{"formula": "CoPdTe4", "sg": "P2/m, no. 10", "case": "(001)-plane biaxial strain: -0.8%", "xc": "PET-OMat-S (machine-learned potential)", "E_strain [meV atom⁻¹]": 0.713, "mean in-plane normal stress in the tension-positive convention [GPa]": -0.594}
{"formula": "zinc-blende CdTe", "sg": "F-43m", "case": "+4.5% shear strain between [110] and [001]", "xc": "LDA", "E_strain [meV atom⁻¹]": 4.478, "tangential stress [GPa]": 0.951}
{"formula": "Ba2SrTi3O9", "sg": "Amm2", "case": "+2.4% biaxial strain in the (001) plane", "xc": "PBEsol", "E_strain [meV atom⁻¹]": 14.71, "mean in-plane normal stress in the tension-positive convention [GPa]": 7.633}
{"formula": "WFe", "sg": "Cmmm, no. 65", "case": "(001)-plane biaxial strain: -1.2%", "xc": "EAM (force field)", "E_strain [meV atom⁻¹]": 6.608, "mean in-plane normal stress in the tension-positive convention [GPa]": -6.478}
{"formula": "LiBaAs", "sg": "P-6m2", "case": "-1.2% biaxial strain in the (0001) plane", "xc": "PBEsol", "E_strain [meV atom⁻¹]": 2.343, "mean in-plane normal stress in the tension-positive convention [GPa]": -1.193}
{"formula": "ordered Hg0.25Zn0.75Te", "sg": "P3m1, no. 156", "case": "(11-20)-plane biaxial strain: +1.5%", "xc": "PBEsol", "E_strain [meV atom⁻¹]": 3.076, "mean in-plane normal stress in the tension-positive convention [GPa]": 1.276}
{"formula": "ScBiFe2O6", "sg": "R3, no. 146", "case": "-4.5% (0001) biaxial strain, out-of-plane dimension fixed", "xc": "MACE-MPA-0 (machine-learned potential)", "E_strain [meV atom⁻¹]": 52.59, "mean in-plane normal stress in the tension-positive convention [GPa]": -16.92}
{"formula": "ordered ZnSe0.5Te0.5", "sg": "R3m, no. 160", "case": "(0001)-plane biaxial strain: -2%", "xc": "PBEsol", "E_strain [meV atom⁻¹]": 8.092, "mean in-plane normal stress in the tension-positive convention [GPa]": -2.439}
{"formula": "strontium hydride fluoride", "sg": "F-43m, no. 216", "case": "(001)-plane biaxial strain: +0.75%", "xc": "PBE", "E_strain [meV atom⁻¹]": 0.599, "mean in-plane normal stress in the tension-positive convention [GPa]": 0.748}
{"formula": "gray selenium (Se)", "case": "(0001)-plane biaxial strain: +1%", "xc": "vdW-DF-cx", "E_strain [meV atom⁻¹]": 0.520, "mean in-plane normal stress in the tension-positive convention [GPa]": 0.324}
{"formula": "ordered In0.75Ga0.25Se", "case": "2D sheet, +1% equibiaxial in-plane strain", "xc": "PET-OMat-S (machine-learned potential)", "E_strain [meV atom⁻¹]": 1.439, "average in-plane stress (tensile positive) [N/m]": 0.643}
{"formula": "TiTa", "sg": "Cmmm, no. 65", "case": "uniaxial ε_[100] = +3%, ε⊥ = 0", "xc": "EAM (force field)", "E_strain [meV atom⁻¹]": 8.390, "uniaxial normal stress (compression negative) [GPa]": 5.006}
{"formula": "Sn5Ge3Si4", "sg": "P3m1", "case": "-1.5% uniaxial strain along [1-100]", "xc": "PBEsol", "remark": "doubtful", "E_strain [meV atom⁻¹]": 1.364}
{"formula": "ZrSi2N4", "sg": "Pm, no. 6", "case": "-3.6% [010] uniaxial strain", "xc": "PBE", "E_strain [meV atom⁻¹]": 17.00, "uniaxial normal stress (compression negative) [GPa]": -12.55}
{"formula": "TiSi2C3", "sg": "P3m1", "case": "-4.5% biaxial strain in the (0001) plane, other dimensions held", "xc": "PBEsol", "E_strain [meV atom⁻¹]": 77.65, "mean in-plane normal stress in the tension-positive convention [GPa]": -27.23}
{"formula": "ordered Ga0.5Al0.5N", "sg": "R3m, no. 160", "case": "(11-20)-plane biaxial strain: +3%", "xc": "PBEsol", "E_strain [meV atom⁻¹]": 25.29, "mean in-plane normal stress in the tension-positive convention [GPa]": 11.93}
{"formula": "Pt7Ni", "sg": "P2/m, no. 10", "case": "(001)-plane biaxial strain: -2%", "xc": "MACE-MPA-0 (machine-learned potential)", "E_strain [meV atom⁻¹]": 14.62, "mean in-plane normal stress in the tension-positive convention [GPa]": -8.158}
{"formula": "stannite Cu2CdSnSe4", "sg": "I-42m", "case": "+1% biaxial strain in the (001) plane, other dimensions held", "xc": "LDA", "E_strain [meV atom⁻¹]": 2.078, "mean in-plane normal stress in the tension-positive convention [GPa]": 1.388}
{"formula": "HfSi2N4", "sg": "R3m, no. 160", "case": "(11-20)-plane biaxial strain: -1%", "xc": "GFN1-xTB (tight binding)", "E_strain [meV atom⁻¹]": 2.127, "mean in-plane normal stress in the tension-positive convention [GPa]": -3.386}
{"formula": "Co3Ni3Cd2C2", "sg": "P4mm, no. 99", "case": "(110)-plane biaxial strain: +1.5%", "xc": "LDA", "remark": "doubtful", "E_strain [meV atom⁻¹]": 5.827, "mean in-plane normal stress in the tension-positive convention [GPa]": 5.603}
{"formula": "Pb3HfNb2O9", "sg": "Cmmm, no. 65", "case": "(001)-plane biaxial strain: +1.2%", "xc": "SevenNet-0 (machine-learned potential)", "E_strain [meV atom⁻¹]": 3.890, "mean in-plane normal stress in the tension-positive convention [GPa]": 3.571}
{"formula": "SnGeSi4", "sg": "P3m1", "case": "-1.5% uniaxial strain along [1-100]", "xc": "PBE", "E_strain [meV atom⁻¹]": 2.001, "uniaxial normal stress (compression negative) [GPa]": -1.708}
{"formula": "Ti4CN3", "sg": "C2/m, no. 12", "case": "(001)-plane biaxial strain: +1.2%", "xc": "GFN1-xTB (tight binding)", "E_strain [meV atom⁻¹]": 3.759, "mean in-plane normal stress in the tension-positive convention [GPa]": 4.681}
{"formula": "HfTi2VO8", "sg": "P-4m2, no. 115", "case": "(001)-plane biaxial strain: +3.6%", "xc": "PBEsol", "remark": "doubtful", "E_strain [meV atom⁻¹]": 27.48}
{"formula": "scandium orthoaluminate perovskite", "case": "(001)-plane biaxial strain: -2.4%", "xc": "rigid-ion Morse (force field)", "E_strain [meV atom⁻¹]": 16.09, "mean in-plane normal stress in the tension-positive convention [GPa]": -11.71}
{"formula": "YGaAlN3", "sg": "Imm2, no. 44", "case": "(001)-plane biaxial strain: +1.6%", "xc": "PBEsol", "E_strain [meV atom⁻¹]": 7.224, "mean in-plane normal stress in the tension-positive convention [GPa]": 6.656}
{"formula": "ordered In0.5Al0.5N", "sg": "P3m1, no. 156", "case": "(10-10)-plane biaxial strain: -2%", "xc": "PET-MAD-S 1.6 (machine-learned potential)", "E_strain [meV atom⁻¹]": 10.87, "mean in-plane normal stress in the tension-positive convention [GPa]": -6.899}
{"formula": "ordered NbAs0.5P0.5", "sg": "Imm2, no. 44", "case": "-1.5% [010] uniaxial strain", "xc": "optB88-vdW", "E_strain [meV atom⁻¹]": 2.459, "uniaxial normal stress (compression negative) [GPa]": -2.873}
{"formula": "Mo2SSe3", "case": "sheet, +3% uniaxial strain along a shortest lattice vector", "xc": "PBE", "E_strain [meV atom⁻¹]": 8.614, "uniaxial membrane stress (negative in compression) [N/m]": 2.817}
{"formula": "ordered PbTe0.5S0.5", "sg": "P4/mmm, no. 123", "case": "sheared by +3.6% between the [110] and [001] axes", "xc": "PBEsol", "E_strain [meV atom⁻¹]": 1.754, "tangential stress [GPa]": 0.553}
{"formula": "ordered Mg0.5Zn0.5O", "sg": "R3m, no. 160", "case": "(0001)-plane biaxial strain: -1.2%", "xc": "PBEsol", "E_strain [meV atom⁻¹]": 2.746, "mean in-plane normal stress in the tension-positive convention [GPa]": -3.106}
{"formula": "ordered Hf0.5Zr0.5O2", "sg": "Pmmn, no. 59", "case": "(001)-plane biaxial strain: +0.8%", "xc": "LDA", "E_strain [meV atom⁻¹]": 2.408, "mean in-plane normal stress in the tension-positive convention [GPa]": 4.891}